First-principles data

Formula	Space group	Case	Theory	Remark	Theoretical band gap [eV]
In4Al2AsBi5	P3m1	on the lattice of In4Al2AsSb5	DFT (LDA)	-	0.00
Rb₂ZrClI₃Br₂	Cm, No. 8	+3% strain applied along the [001] axis	HISS	-	3.34
Nb₄Au₃	P6/mmm, No. 191	using the Nb₄Cu₃ cell parameters	DFT-r2SCAN	-	0.00
MgCd₅S₂Te₄	P3m1, No. 156	-	DFT-HSE06	-	1.07
SrMgTe2	R-3m	on the lattice of CaMgTe2	TASK	-	2.81
K₃Br₂ClF₆	C2/m, No. 12	-	DFT-HSE06	-	4.65
Ba₂SrRuO₆	I4/m, No. 87	-0.5% equibiaxial strain in (001)	vdW-DF2	not the ground state	0.00
SbN2Se2	C2/m	-	SCAN+rVV10	-	0.00